the aqueous cleavage of the Al-N bond of AlCl2(H2O)-NHAl(OH)2(H2O) (a cluster model of AlN) by HF2⁻, 3 further explicit waters, etchant at 1 mol/L, a path on which the metal first binds the new group by ωB97M-V/SMD//B3LYP-D4 (remark: this method missed its lab check; includes the metal's uptake of water; the metal may hold too few waters; forms with a further bridge, which can be much lower, were left out) → ΔG_PC relative to isolated reactants (T = 25 °C) -113.7 kJ/mol
the aqueous cleavage of the Si-Si bond of SiH(OH)-Si on an edge of a ten-atom cage cut from silicon and capped with H, as on a (100) face (a cluster model of silicon) by F⁻ with NH4⁺, 3 further explicit waters, etchant at 1 mol/L, its parts already together, associative path by LC-ωPBE-D3(BJ)/SMD//B3LYP-D4 (remark: this method missed its lab check) → ΔG_PC relative to isolated reactants (T = 25 °C) -35.7 kJ/mol